Computed values

## Ag5K3F8 [Amm2]
optPBE-vdW results
remark: doubtful: it includes the strain energy of another functional's geometry
alloy formation enthalpy from the P63/mmc parent compounds AgF and KF: 22.25 meV per atom